Calculated properties

Crystal  Symmetry  System  Functional  Remark  m_e* [mₑ]
ordered Ge0.125Si0.875  Cm  +1.6% (010) biaxial strain, out-of-plane dimension fixed  GFN1-xTB (tight binding)  doubtful  0.34
ordered CdSiSb1.5P0.5  C2  -  DFT (PBEsol)  -  0.06